When orthorhombic Ag2Cu4GaSn (space group Amm2, No. 38) (ε_biax = -2% in the (010) plane) is calculated with r²SCAN, the cell parameter a is 4.198 Å, the length of lattice vector b is 6.436 Å, the lattice parameter c is 8.700 Å, the mass per unit volume is 9.302 g/cm3, the average nearest-neighbor distance is 2.591 Å and the minimum distance from Ag to its nearest neighbors is 2.593 Å.
We ran r2SCAN+D3(BJ) on trigonal ordered GaTe0.5Se0.25S0.25 (space group P3m1, No. 156) and found that its calculated band gap is 0.49 eV.